Calculated properties

fluorinated bixbyite Y2O3(111), with 3.1 bridging F per nm², surface Y atom (bonded to 5 O, and to 2 O of the adsorbate; 1.4 Å below the adsorbate-free surface's top heavy atom) beside reacted hexafluoroacetylacetone (enol) (split into C5HF6O2 (on Y) and H (on O)), coverage 0.52 per nm²; HSE06 ΔSCF on r2SCAN+rVV10 geometries (remark: its lab check passed, but had no case like this; other products may be lower; less sure for a transition metal in a compound); binding energy offset of the yttrium 3d5/2 photoemission peak from the substrate's own peak: 0.58 eV